Q: What does PBEsol give for the (110) surface of TaV2Mn3 (P4/mmm) (8.2 Å film) (remark: doubtful)?
A: The electron work function is 4.79 eV.

Task: estimate the MS-PBEl result for the (11-20) surface of Y2TeS (R3m) (9.9 Å film).
Answer: electron work function 3.08 eV

Q: What does r2SCAN give for the (100) face of titanium platinum silicide (Ti2PtSi2) (P4/mbm) (9.3 Å film)?
A: The electron work function is 3.95 eV.

Task: estimate the PBEsol result for the (001) face of cerium niobium oxide (CeNbO4) (I4_1/a) (11.2 Å film).
Answer: electron work function 3.53 eV

Q: What does r2SCAN give for the (10-10) surface of W5Mo3 (R32) (4.1 Å film)?
A: The electron work function is 4.34 eV.

Task: estimate the BEEF-vdW result for the (110) face of CuZnBi intermetallic (F-43m) (8.7 Å film).
Answer: electron work function 3.92 eV

Q: What does LDA give for the (10-10) face of yttrium platinum aluminum silicide (Y3PtAl3Si2) (P-62m) (11.8 Å film)?
A: The electron work function is 3.19 eV.

Q: What does PBEsol give for the (010) face of TaMn2Co3 intermetallic (Cmmm) (12.3 Å film)?
A: The electron work function is 4.74 eV.

Task: estimate the HSE12s result for the (010) face of hafnium chromium nitride (Hf2CrN3) (Immm) (8.9 Å film).
Answer: electron work function 2.08 eV

Q: What does HSE06 give for the (110) face of Hf3Au5 intermetallic (P4/mmm) (4.9 Å film)?
A: The electron work function is 4.32 eV.

Task: estimate the HSEsol result for the (100) face of TiPt2Zn2 intermetallic (C2/m) (9.2 Å film).
Answer: electron work function 4.29 eV

Q: What does HISS give for the (10-11) face of Ta5Nb2Ni6 intermetallic (R-3m) (12.5 Å film)?
A: The electron work function is 4.31 eV.

Q: What does r2SCAN+D3(BJ)-ATM give for the (100) SrRu2SiP surface (I4mm) (6.2 Å film)?
A: The electron work function is 3.85 eV.

Q: What does PBEsol give for the (100) face of calcium ruthenium cobalt silicide (CaRuCoSi2) (I-4m2) (12.0 Å film)?
A: The electron work function is 4.27 eV.

Q: What does r2SCAN+rVV10 give for the (110) face of Mg2NbIr intermetallic (F-43m) (18.0 Å film)?
A: The electron work function is 3.93 eV.

Task: estimate the PBEsol result for the (110) face of LiNbOsSn intermetallic (F-43m) (6.7 Å film).
Answer: electron work function 4.11 eV

Task: estimate the PBEsol result for the (101) surface of Pd3ZnIn2 (P4/mmm) (12.0 Å film).
Answer: electron work function 4.37 eV

Task: estimate the rMS-RPBEl result for Se substituting for S (next to 2 Nb and 1 Ta) in a sheet of HfTaNb2S8 (1 in 24).
Answer: electron work function 5.39 eV

Q: What does optB86b-vdW give for the (001) face of magnesium ruthenium oxide (MgRuO4) (P2/c) (7.6 Å film)?
A: The electron work function is 5.93 eV.

Q: What does HSE06 give for the (100) face of MnCo5Zn2 intermetallic (I4/mmm) (10.0 Å film) (remark: doubtful)?
A: The electron work function is 4.50 eV.

Q: What does PBEsol give for a (100) film of CoAu2Zn5 (about 8 Å thick (on the ordered crystal's own axes))?
A: The electron work function is 4.48 eV.

Task: estimate the PBEsol result for the (11-20) face of Co2AgAl4 intermetallic (R3m) (4.2 Å film).
Answer: electron work function 4.23 eV

Task: estimate the optB88-vdW result for the (100) surface of YMn4Si2 (Cmmm) (9.6 Å film).
Answer: electron work function 4.26 eV

Q: What does HSE06 give for the (10-11) face of scandium carbide (Sc2C) (R-3m) (14.1 Å film)?
A: The electron work function is 3.06 eV.

Task: estimate the SG4 result for the (001) face of uranium tungsten carbide (UWC2) (Pnma) (16.5 Å film).
Answer: electron work function 4.70 eV

Q: What does LDA give for the (11-20) SrZrPI surface (R3m) (6.1 Å film)?
A: The electron work function is 2.87 eV.

Task: estimate the PBEsol result for the (001) face of AgAl intermetallic (Fd-3m) (10.0 Å film).
Answer: electron work function 4.46 eV

Task: estimate the HSE06 result for the (110) face of Mg3IrCu intermetallic (Cmcm) (8.6 Å film).
Answer: electron work function 3.46 eV

Q: What does HSE06 give for the (100) face of strontium magnesium platinum germanide (SrMg2PtGe) (I4mm) (4.4 Å film)?
A: The electron work function is 2.59 eV.

Task: estimate the LDA result for the (010) face of TiNi5 intermetallic (Cmmm) (21.1 Å film).
Answer: electron work function 4.45 eV

Q: What does HSE06 give for a (10-10) film of Ti6Bi2P (about 12 Å thick (on the ordered crystal's own axes), with Zr for the outermost Ti)?
A: The electron work function is 3.79 eV.

Q: What does BEEF-vdW give for the (11-20) surface of Ag2Cu7 (P-31m) (6.8 Å film)?
A: The electron work function is 4.63 eV.